Calculated properties

heavily B-doped 4H-SiC (P6_3mc) with 6.25% substitution on the Si sublattice (3.0×10²¹ cm⁻³), uncharged dopants in a regular array, each on a hexagonal site next to 4 carbon atoms, r2SCAN lattice as before doping, 3m symmetry at the dopant, SOC ignored by DFT-r2SCAN (remark: not checked against measurements; another form is close in energy, and other methods may prefer it) -> Ω_cell × rms hole–dopant matrix element M_kk′ for k and k′ 1.18 Å⁻¹ apart at 0.60 eV from the band edge 35 eV Å³
RuAl (CsCl-type) Σ9[1-10](221) STGB with Ru on Al sites, 1.25 solutes per nm² of boundary by DFT-PBEsol (remark: not checked against measurements) -> energy of segregation from the same kind of site in bulk RuAl to the most stable site (negative if bound) -0.55 eV
solid Co(C7H10N2)2(C8H5F3NO)2 (C7H10N2 has SMILES CN(C)c1ccncc1, C8H5F3NO has SMILES [O-]C(=Cc1ccccn1)C(F)(F)F), molecular crystal, space group P-1, 1 formula unit per primitive cell by r2SCAN+rVV10//rev-vdW-DF2 (remark: the same calculation in rev-vdW-DF2 missed its lab check on differences between like compounds; a free molecule has an imaginary mode) -> sublimation energy excluding zero-point and thermal contributions 247.0 kJ mol⁻¹, enthalpy of sublimation at 298 K 242.0 kJ mol⁻¹
Ta(NMe2)5 adsorbed on bare amorphous InGaZnO4, coverage 0.86 per nm², reacted: split into TaC8H24N4 (on Ga and O) and C2H6N (on Ga), 1 Ta-N bond opened by HSE06-D3//r2SCAN+rVV10 (remark: not checked against measurements; one small patch, and a learned potential made the glass; other products may be lower) -> E_ads for reactive adsorption from the gas phase (negative if exothermic) -3.77 eV
Al1 C1 Ti2 (P6_3/mmc, #194), O diffusing interstitially, fast-diffusion direction, which lies in the (001) plane, H2O/H2 atmosphere at 1 bar per gas, dilute-limit model excluding compound formation by r2SCAN + harmonic transition-state theory (remark: not checked against measurements; one saddle of the network is mostly a move of host atoms, with an assumed prefactor; reaching this path from the most stable site may cost more; beyond the dilute limit, so only a formal value) -> log₁₀[Φ/(atoms m⁻¹ s⁻¹)] at 100 °C 24.4, log₁₀[Φ/(atoms m⁻¹ s⁻¹)] at 400 °C 22.7, log₁₀[Φ/(atoms m⁻¹ s⁻¹)] at 800 °C 22.0
Langmuir–Hinshelwood step cyclo[CH2CHCHCHCHCHCHCH](a) + O(a) → cyclo[CHCHCHCHCHCHCHCH](a) + OH(a) over Cu(111) by harmonic transition-state theory on r2SCAN+rVV10//rev-vdW-DF2 (remark: the same calculation in rev-vdW-DF2 missed its lab check on barriers) -> log10 of the forward rate coefficient in s⁻¹ per surface site at 200 °C, for unit coverages of the reactants 8.1, log10 of the forward rate coefficient in s⁻¹ per surface site at 300 °C, for unit coverages of the reactants 9.0, log10 of the forward rate coefficient in s⁻¹ per surface site at 400 °C, for unit coverages of the reactants 9.6, lg(k_rev/s⁻¹) at 300 °C, site-normalised, unit coverages 1.3
amorphous Ga-Zn oxide (Ga:Zn = 1:1), O atom (bonded to 2 Ga and 1 Zn at 1.85 to 1.99 Å), defect-free, quenched sample 1 by DFT-r2SCAN (remark: such values missed their lab check; a learned potential made the glass) -> ¹⁷O quadrupole coupling constant (C_Q) -5.05 MHz, EFG asymmetry parameter η 0.69
clean Mo(110) surface versus an a-Ta2O5 surface with 4.7 OH groups per nm², initial uptake of MoO2Cl2 after the inhibitor 3-hexyne (100 Pa; a full layer wherever it stays), precursor pressure at the surface 10 Pa by transition-state theory on r2SCAN+rVV10 (no better than guessing on published processes) (remark: this method missed its lab check on sticking probabilities; first steps on ideal surfaces, not a film's selectivity; one patch of a glass that a learned potential made; the slab has a lower form; this approach missed its lab check on selectivity; uptake on Mo(110) is rough; uptake on Ta2O5 may be too high) -> log10 of the uptake selectivity for Mo(110) over Ta2O5 (ratio of rates) at 250 °C -3.2, log10 of the uptake selectivity for Mo(110) over Ta2O5 (ratio of rates) at 400 °C -3.5, log10 of the uptake selectivity for Mo(110) over Ta2O5 (ratio of rates) at 550 °C -3.7
a free-standing (-111) film of 8 cation layers cut from monoclinic (P21/c) Hf0.5Zr0.5O2, Hf and Zr in alternate planes, with 4 H2O taken up on each face per 44 Å² cell by r2SCAN+rVV10 (remark: this method missed its lab check) -> E_surf (mean of both faces, relative to the crystal and free H2O at 0 K) -0.40 J m⁻², [E(slab + n H2O) − E(bare slab) − n E(H2O)]/n -1.253 eV
I atom loss from gaseous CF2I to form CF2 by PBE0-D3(BJ)//ωB97X-D3(BJ) (remark: not checked against measurements) -> BDE(0 K) 1.10 eV
freestanding ZrO2 membrane with (100) faces and 8 cation layers, derived from the tetragonal P42/nmc polymorph, indexing cell: 3.6 × 3.6 × 5.2 Å, surface substitution: 3 O by 2 N, substitutions per face: 1 per 37 Å² cell by r2SCAN+rVV10 (remark: not checked against measurements; it may have no barrier to the lower form; only metastable) -> mean bond length of N bound to 4 cations (inside the film) 2.16 Å, mean Bader charge of N bound to 4 cations (inside the film) -1.68 e
cubic BAs (F-43m), vacancy of B, net spin 3 μB at charge 0 and 2 μB at charge -1 by HISS (remark: the spin is unsure; such values missed their lab check) -> vertical luminescence energy for conduction-band electron capture, initial defect charge 0 1.03 eV, vertical electron photoionization energy of the defect in charge state -1 1.33 eV, vertical emission energy for radiative hole capture at charge state -1 0.82 eV, E_abs for hole photoemission to the valence band from q = 0 (vertical) 1.12 eV
initially bare (110) surface of rutile TiO2 after exchanging 1.7 oxygen atoms per square nanometer for 2 fluorine atoms apiece, 1.15 nm² surface cell by r2SCAN+rVV10 (remark: a rebuilt layer, which a real surface needn't reach; sensitive to the slab's thickness) -> HOMO level of the slab's upper half relative to vacuum -8.34 eV, LUMO energy of the top half of the slab with respect to the vacuum level -5.78 eV
Ag (Fm-3m, #225), S on a lattice site (SAg) by LAK + defect scattering theory -> Δρ_0/c in the dilute limit 8.45 μΩ cm per at.%
m-HfO2 (010) slab in vacuum (P21/c, 6 cation layers), each surface carrying 1 added H2O per 26 Å² by r2SCAN+rVV10 (remark: not checked against measurements; sensitive to the arrangement of H) -> distance between cation planes 1 and 2, counting from the side with the higher vacuum potential 2.589 Å, distance between cation planes 2 and 3, counting from the side with the higher vacuum potential 2.600 Å, distance between cation planes 3 and 4, counting from the side with the higher vacuum potential 2.588 Å, distance between cation planes 4 and 5, counting from the side with the higher vacuum potential 2.598 Å, distance between cation planes 5 and 6, counting from the side with the higher vacuum potential 2.593 Å
freestanding HfO2 membrane with (101) faces and 6 cation layers, derived from the tetragonal P42/nmc polymorph, indexed with a = 3.6 Å, b = 3.6 Å, c = 5.2 Å, clean slab, 2 Hf replaced by Y in the middle layers, with 1 O vacancy, per 45 Å² cell by r2SCAN+rVV10 (remark: not checked against measurements; the doped film is only metastable) -> solution energy E_sol with respect to C-type Y2O3 and monoclinic HfO2 -0.174 eV per Y, absolute change in vacuum-level offset upon doping 0.42 eV
2-dimethylaminoethanol adsorbed on hydroxylated α-Al2O3(0001), with 15.3 bridging OH per nm², coverage 0.73 per nm², intact by r2SCAN+rVV10 (remark: not checked against measurements) -> adsorption energy, defined as E(adsorbate/surface) − E(surface) − E(free adsorbate) -1.04 eV
AlN(0001), with NH2 on three in four of the top Al atoms and NH3 on the rest, carrying the product of Ru(tmm)(CO)3 → Ru(tmm)(CO)2* + CO, reaction Ru(tmm)(CO)2* + H2 → Ru(tmm)(CO)(H2)* + CO, 1.00 nm² supercell by optB88-vdW//r2SCAN+rVV10 (remark: not checked against measurements; the adsorbed and transition states count from slightly different forms of the surface; the polar slab has an unscreened field; the precursor's own reaction is doubtful; the reference surface relaxed to a lower form) -> barrier height measured from the adsorbed state 2.11 eV
CH3CH2CH2C adsorbed on Si-terminated ZrSi2(021) (axes c < a < b) by RPBE//rev-vdW-DF2 (remark: the same calculation in rev-vdW-DF2 missed its lab check) -> formation energy (reference species: CH4(g), H2(g)) 3.67 eV
aqueous oxidation of the Si-Si bond of SiH-Si at a corner of a ten-atom cage cut from silicon and capped with H, as on a (111) face (a cluster model of silicon) by peracetic acid, etchant conc. 1 M, single-step oxidation, 3 added explicit H₂O by ωB97M-V/SMD//B3LYP-D4 (remark: this method missed its lab check) -> electronic energy of the reactant complex relative to the isolated reactants -31.7 kJ mol⁻¹, electronic energy of the transition state relative to the separated reactants (2 Si-O bonds form, Si-Si breaks, O-O breaks and H transfer) 70.1 kJ/mol, E_el(product complex) − E_el(separated reactants) -506.0 kJ mol⁻¹
gas-phase ion-pair formation e⁻ + BCl(NEt2) → B(NEt2)⁺ + Cl⁻ + e⁻ by PBE0-D3(BJ)//ωB97X-D3(BJ) (remark: not checked against measurements) -> thermodynamic threshold (T = 0 K) 8.14 eV
reaction GeCl(OH)2(g) + e⁻ → Ge(OH)2⁺(g) + Cl⁻(g) + e⁻ by ωB97M-V//ωB97X-D3(BJ) (remark: not checked against measurements) -> thermodynamic threshold (T = 0 K) 7.92 eV
a-SiO2 with an OH site density of 4.1 sites/nm², reaction O-H* + MoCl5 → O-MoCl4* + HCl at a full inhibitor layer of bis(dimethylamino)dimethylsilane (bound by SiMe2(NMe2)2 + H* → SiC4H12N* + C2H7N; 2.1 per nm²), 1.45 nm² supercell by r2SCAN+rVV10 (remark: one patch of a glass that a learned potential made; the slab has a lower form) -> net Bader charge of the reacting Mo atom at the TS 2.12 e, net Bader charge of the reacting Cl atom at the TS -0.51 e
layer of Ta adatoms on the Si-terminated (10-12) surface of TaSi2, surface cell area 1.53 nm² by RPBE//rev-vdW-DF2 (remark: not checked against measurements; the surface itself rearranges; lies above a mixture of thinner and denser layers in rev-vdW-DF2) -> integral formation energy per adsorbate at 3.9 nm⁻², Ta(s) reference 0.45 eV
clean Si(001)-(2×1) surface, ε_xx = ε_yy = −3.0%, reaction SiH2Cl2(g) → SiHCl2* + H* (dissociative adsorption) at the two atoms of one dimer (bare Si and bare Si), 2.22 nm² surface cell by r2SCAN+rVV10 -> new Si-Si bond length in the product 2.32 Å, formed H-Si bond length in the final state (FS) 1.49 Å
O vacancy with added Cl near the amorphous HfO2/amorphous In2O3 interface, 6.5 Å deep in a-In2O3, measured from interface 1 by DFT-r2SCAN (remark: one site in one model; shallow levels aren't counted) -> stable charge state q for any E_F in the a-In2O3 gap 1 e
gaseous CdCl, name: cadmium monochloride by ωB97X-D3(BJ) -> cadmium–chlorine distance 2.351 Å
Cl_O in amorphous In-Ga-Zn-O (In:Ga:Zn = 10:1:1), O site originally coordinated by three In (2.08, 2.11, 2.52 Å) and one Zn (2.09 Å) by DFT-HSE06 (remark: a learned potential made the glass; not checked against measurements; one site in one model; may include the glass's own relaxation; includes a lasting rearrangement of the glass) -> (+1/-1) CTL below the CBM -1.52 eV
clean W(110), reaction Hf(NEtMe)4 → C12H31HfN4* + H* (by C-H scission; Hf(NEtMe)4 = tetrakis(ethylmethylamido)hafnium) at a full inhibitor layer of (dimethylamino)trimethylsilane (bound by SiMe3(NMe2) → SiC5H14N* + ½ H2; 2.0 per nm²), less one molecule per cell,, 1.48 nm² slab cell, gas phase at 10 Pa by transition-state theory on optB88-vdW//r2SCAN+rVV10 (remark: not checked against measurements; with estimated vibrations) -> Arrhenius activation energy referenced to the adsorbed state at 250 °C 0.52 eV, lg(k/s⁻¹) for the reaction starting from the adsorbed state, 250 °C 8.1, decadic logarithm of the reverse reaction rate constant, k in s⁻¹, at 250 °C -1.5, log10 of the reactive sticking coefficient at 250 °C 0.0
orthorhombic NiSi (Pnma, #62), Ni-site Hf (HfNi) by DFT-PBEsol (remark: not checked against measurements) -> relaxation volume 14.6 Å^3, slope of the defect formation energy versus biaxial strain in the (001) plane (tensile positive) -147 meV/%, dE_f/dε (uniaxial stress ∥ [100], tensile ε > 0) -48 meV/%
gaseous Al(iPr)Cl2, name: dichloro(isopropyl)aluminium by CCSD(T)//ωB97X-D3(BJ) -> vertical ionization energy 10.12 eV, adiabatic ionization potential 9.10 eV
4H-SiC, interstitial Ti (Ti_i), spin-polarized, total moment 3 μB at charge state +1 and 2 μB at charge state 0 by DD-r2SCAN (remark: the spin is unsure; from an extrapolated curve; such barriers missed their lab check, and real ones can be far lower) -> E_b,n (classical, CC diagram, q = +1 before capture) 0.07 eV